First-principles data

amorphous SiO2 with 4.1 OH per nm², reaction O-H* + Mo(cht)(CO)3 → O-Mo(CO)3(cht·H)* (Mo(cht)(CO)3 = tricarbonyl(cycloheptatriene)molybdenum) at a full inhibitor layer of trimethoxy(propyl)silane (bound by Si(nPr)(OMe)3 + H* → SiC5H13O2* + CH4O; 2.8 per nm²), 1.45 nm² cell, gas at 10 Pa by transition-state theory on optB88-vdW//r²SCAN+rVV10 (remark: not checked against measurements; from a constrained structure, not a true saddle; one patch of a glass that a learned potential made; the final products' energy is unknown; the slab has a lower form; with estimated vibrations) → log10 of the net rate per site in s⁻¹, ignoring competing reactions (150 °C) -25.6, log10 of the net rate per site in s⁻¹, ignoring competing reactions (250 °C) -21.0, log10 of the net rate per site in s⁻¹, ignoring competing reactions (350 °C) -17.8
m-hafnia, B interstitial (Bᵢ), charge +2, spin 1/2, about C1 symmetry by DD-PBE0 on HSE06 geometries (remark: this charge is never the stable one) → net spin on all the B atoms 0.50 electrons, net spin on all the Hf atoms 0.16 electrons, net spin on all the O atoms 0.34 electrons
reaction NbCp(CO)4(g) + 2/3 Si3H8(g) → NbSi2(s) + 5/3 CH3CCH(g) + 4 CO(g) + 11/6 H2(g) by ωB97M-V with measured sublimation enthalpies and rev-vdW-DF2's formation energy of the solid (remark: this method missed its lab check) → reaction enthalpy at 298 K 1.58 eV
tetragonal (P42/nmc) Hf0.5Zr0.5O2 with Al on 6.25% of the cation sites and Ta on 6.25% of the cation sites, clamped to the polar phase's (001) plane at +2% biaxial strain, in its own lowest orientation, one quasi-random Hf14Zr14Al2Ta2O64 cell by r2SCAN (remark: not checked against measurements; the tetragonal cell is distorted, and is tetragonal only on average) → mean optical permittivity 4.70
Ge-substituted ZrO₂ (monoclinic, P21/c) with a Ge cation fraction of 6.25%, clamped to the polar phase's (001) plane at -3% biaxial strain, in its own lowest orientation, one quasi-random Zr30Ge2O64 cell by r2SCAN (remark: not checked against measurements) → shortest edge of the pseudocubic cell 4.901 Å, middle edge of the pseudocubic cell 5.159 Å, longest edge of the pseudocubic cell 5.441 Å
a-HfO₂ on a-SiO₂, added Ti atom (bonded to 6 O at 2.14 to 2.67 Å and 1 Si at 2.61 Å; at the interface) at Ti on Hf's site (charge -4; spin moment 2 μB; at the interface) in a stack by HSE06 (remark: one small model of the interface; includes a wider rearrangement of the stack; atoms move off their sites) → intrinsic-atomic-orbital (IAO) charge of Ti (ground state) 0.99 e
CH₃CHCH* dissociation to CH₃CCH* + H* at the (10-15) surface of ruthenium by RPBE//rev-vdW-DF2 (remark: not checked against measurements) → reaction energy (each species adsorbed separately) -0.72 eV
gas-phase dissociation AlMe(NH3) → Al(NH3) + CH3 by CCSD(T)//ωB97X-D3(BJ) (remark: not checked against measurements; a structure keeps a stray imaginary mode) → bond dissociation energy at 0 K 2.97 eV
the reaction Mo(CH3)I3* → MoI3* + CH3* on Mo(110) by rev-vdW-DF2 (remark: this method missed its lab check; DFT didn't follow the whole path; the saddle is mainly another motion than the bond's breaking; further bonds break past the saddle) → activation barrier from the adsorbed reactant 0.56 eV
Ir(111) (clean) vs. a-SiO₂ (4.1 OH nm⁻²), initial uptake of tricarbonyl(trimethylenemethane)ruthenium with no inhibitor, precursor at 10 Pa by transition-state theory on optB88-vdW//r²SCAN+rVV10 (no better than guessing on published processes) (remark: r2SCAN+rVV10 missed its lab check on sticking probabilities; first steps on ideal surfaces, not a film's selectivity; one patch of a glass that a learned potential made; the limits are for a further step that takes 1 s or no time; the reference surface relaxed to a lower form; the slab has a lower form; this approach missed its lab check on selectivity; uptake on Ir(111) may be too high) → lower limit of log10 of the uptake rate on Ir(111) over that on SiO2 (250 °C) 4.7, lower limit of log10 of the uptake rate on Ir(111) over that on SiO2 (350 °C) 4.8, upper limit of log10 of the uptake rate on Ir(111) over that on SiO2 (250 °C) 6.9, upper limit of log10 of the uptake rate on Ir(111) over that on SiO2 (350 °C) 8.7
the aqueous equilibrium [Mn(H2O)6]²⁺ + C2H4O7P2⁴⁻ ⇌ [Mn(C2H4O7P2)(H2O)4]²⁻ + 2 H2O, ligand, in any protonation state: 1-hydroxyethane-1,1-diphosphonate by LC-ωPBE-D3(BJ)/SMD//B3LYP-D4 with no outer waters (remark: the same calculation in ωB97M-V/SMD missed its lab check; the method's mean absolute error on like measurements is 8.8 log units) → log10 of the binding constant at 25 °C 28.7
InGaZnO₄ (IGZO) [P2/m], Ir replacing Ga (Ir_Ga), with its cations ordered, net spin 0 μB at charge +2 and 1 μB at charge +1 by DD-r²SCAN + one-dimensional multiphonon theory with HSE06 coupling (remark: a lower electronic state was found; such values missed their lab check badly, and real capture can be far faster) → direct multiphonon capture cross-section at 300 K (hole capture at charge +1) 2.4e-19 cm²
gas-phase reaction Ru(dmpd)2 + H2 → Ru(dmpd)H + Hdmpd, dmpd: 2,4-dimethylpentadienyl by r²SCAN-D4//PBE0-D3(BJ) (remark: not checked against measurements) → reaction enthalpy at 298 K 223.8 kJ/mol
interstitial C at the (211) twin boundary in θ-CuAl2, 1.36 solute atoms per nm² by PBEsol (remark: not checked against measurements; may include another fault beside the boundary) → segregation energy from the same sort of site in bulk CuAl2 (negative if bound) (most stable site) -0.31 eV
amorphous ZrO₂ network, reaction Zr-O + H2O → Zr-OH + H-O of one molecule with one Zr-O bond, at one 1.99 Å bond picked for a low transition state, with the attacked Zr bonded to 6 O, and the leaving O to 2 Zr at an angle of 119° to the bond by transition-state theory on r²SCAN+rVV10 (remark: not checked against measurements; a learned potential made the glass; other bonds change too; rough, as the saddle's unstable mode wasn't resolved; the attacked bond doesn't fully break; no tunnelling or back reaction) → log10 of the prefactor in s⁻¹ (including the zero-point term, 25 °C) 13.4, log10 of the prefactor in s⁻¹ (including the zero-point term, 400 °C) 13.2, log10 of the prefactor in s⁻¹ (including the zero-point term, 900 °C) 13.1
YPtGe [Pnma], r2SCAN structure, axes b < a < c by r²SCAN with spin–orbit coupling + Boltzmann transport with a constant mean free path (remark: the same calculation in r2SCAN missed its lab check; so anisotropic that a polycrystal's value can lie far from the mean) → apparent carrier density from the size of the mean Hall coefficient at 295 K 2.58 ×10²² cm⁻³, Hall mobility at 295 K per nm of mean free path 1.30 cm²/(V s)
Ti-site co-substituted SrTiO₃ perovskite (1 In + 1 Ta, 8-f.u. cell), lowest arrangement found, stress-free, space group P1, pseudocubic axes a ≤ b ≤ c, single domain at 0 K and fixed strain by r²SCAN+rVV10 with PBEsol's Born charges and ε∞ (remark: this method missed its lab check; functionals give different space groups; seems to include a switch that may be irreversible; the cell is polar, so this may be a frozen ferroelectric's response; omits the quantum motion that keeps real SrTiO3 non-polar) → permittivity between fields of ±1 MV/cm (along a) 163, polarization induced by 1 MV/cm (along a, in the stiffer sense) 9.79 μC/cm², energy density stored at 1 MV/cm (along a, in the stiffer sense) 3.88 J/cm³, polarization induced by 1 MV/cm (along a, in the softer sense) 18.84 μC/cm², energy density stored at 1 MV/cm (along a, in the softer sense) 3.90 J/cm³
bixbyite In2O3 [Ia-3], interstitial O, in its lowest form at each charge by r2SCAN (remark: the supercell may bias an open shell's anisotropy; not checked against measurements) → lowest principal value of the elastic dipole (positive if it expands the crystal) (charge +1, Fermi level at the valence band top) 6.9 eV, middle principal value of the elastic dipole (positive if it expands the crystal) (charge +1, Fermi level at the valence band top) 8.8 eV, highest principal value of the elastic dipole (positive if it expands the crystal) (charge +1, Fermi level at the valence band top) 13.9 eV
θ-tantalum mononitride, migration of the Ti_Ta–V_Ta pair, path: the lowest for long-range travel within one plane by RPBE (remark: not checked against measurements) → lowest principal value of the saddle's elastic dipole less the ground state's orientation average (positive if it expands the crystal) 0.1 eV, middle principal value of the saddle's elastic dipole less the ground state's orientation average (positive if it expands the crystal) 2.0 eV, highest principal value of the saddle's elastic dipole less the ground state's orientation average (positive if it expands the crystal) 16.1 eV
the aqueous cleavage of the Si-N bond of Si(OH)2-NH in the ring Si(OH)2NH(SiH2NH)3 (a cluster model of silicon nitride) by HF with H3O⁺, 3 further explicit waters, etchant at 1 mol/L, its parts already together, associative path by r²SCAN-D4/SMD//B3LYP-D4 (remark: this method missed its lab check; the change with temperature is unreliable; ωB97M-V's Si-N barriers are far below those from measured etch rates) → log10 of the Eyring rate per bond in s⁻¹ (80 °C, 1 mol/L of preassociated etchant) 7.3
antipolar orthorhombic (Pbca) Hf0.5Zr0.5O2 with Ga on 6.25% of the cation sites and compensating vacancies on 1.56% of the O sites, clamped to the polar phase's (001) plane at +2% biaxial strain, in its own lowest orientation, one quasi-random Hf15Zr15Ga2O63 cell by r²SCAN+rVV10 (remark: not checked against measurements) → calculated band gap (counting any defect levels) 4.09 eV
magnesium–mercury neutral-atom pair in isolation, lowest electronic state found, spin-unrestricted by scalar-relativistic r²SCAN → net number of unpaired spins (2.2 Å apart) 0.00, net number of unpaired spins (2.4 Å apart) 0.00, net number of unpaired spins (2.6 Å apart) 0.00, net number of unpaired spins (2.8 Å apart) 0.00, net number of unpaired spins (3 Å apart) 0.00
the reaction MoO2Cl2(g) + 5/2 Si2H6(g) → MoSi2(s) + SiCl2(g) + 2 SiO(g) + 15/2 H2(g) by ωB97M-V with measured sublimation enthalpies and rev-vdW-DF2's formation energy of the solid (remark: this method missed its lab check) → reaction enthalpy at 298 K -0.99 eV
gas-phase dissociation W(iPr)Cl5⁻ → WCl5⁻ + iPr by ωB97M-V//ωB97X-D3(BJ) (remark: not checked against measurements; far from the other functionals) → dissociation energy at 0 K 1.01 eV
gaseous GaH3(OH2)⁺, doublet, cation of: aquatrihydridogallium by ωB97X-D3(BJ) → highest Hirshfeld spin population on one lone H on the central Ga 0.34, Hirshfeld spin population on the aqua ligand 0.02
amorphous 2:1:2 indium-gallium-zinc oxide, Ga atom (bonded to 5 O at 1.86 to 2.15 Å), defect-free, quenched sample 2 by HSE06 on r²SCAN geometries (remark: such values missed their lab check; a learned potential made the glass) → quadrupole coupling C_Q of ⁷¹Ga 6.9 MHz
the product complex of the gas-phase ligand exchange Al(CH3)2Cl + Zn(C2H5)2 → Al(C2H5)(CH3)2 + Zn(C2H5)Cl, singlet by ωB97M-V//ωB97X-D3(BJ) (remark: not checked against measurements) → enthalpy at 298 K relative to the separated reactants -67.9 kJ/mol
dual cation-doped m-Hf₀.₅Zr₀.₅O₂ (P21/c) with Gd on 6.25% and Ga on 6.25% of cation sites and charge-compensating vacancies on 3.12% of O sites, stress-free, one quasi-random Hf14Zr14Gd2Ga2O62 cell by r2SCAN (remark: not checked against measurements) → energy relative to the polar Pca21 phase -36.2 meV per formula unit
H₂O₂/β-Si₃N₄(0001) adsorption system with site densities of 6.0 per nm² for OH and 6.0 per nm² for NH, coverage 0.67 per nm², intact by HSE06-D3//r²SCAN+rVV10 (remark: not checked against measurements; the surface is metastable, as it has a lower form) → adsorption energy (negative if bound) -0.60 eV
Ta₄N₅ [I4/m], Si replacing N (Si_N), the lowest of the inequivalent sites, rich limits set by the pure elements or spontaneous vacancies, ignoring other compounds by optB86b-vdW on r²SCAN geometries (remark: not checked against measurements) → solution energy (Ta-rich, Si from bulk Si) 2.67 eV, solution energy (N-rich, Si from bulk Si) 4.71 eV
gaseous BH2Et, name: ethylborane by PBE0-D3(BJ)//ωB97X-D3(BJ) → vertical ionization energy 11.08 eV, adiabatic ionization energy 9.94 eV
an isolated pair of neutral Ti and Ba atoms, lowest electronic state found, relative to the separate atoms by scalar-relativistic CCSD(T) (remark: not checked against measurements) → interaction energy (0.4 Å apart) 3722.3 eV, interaction energy (0.45 Å apart) 2710.1 eV, interaction energy (0.5 Å apart) 1980.9 eV, interaction energy (0.6 Å apart) 1085.4 eV, interaction energy (0.7 Å apart) 642.1 eV, interaction energy (0.8 Å apart) 407.7 eV